{"compound": "Ag2SiSe3", "space_group": "No. 44", "method": "AM05", "calculated bandgap [eV]": 0.00}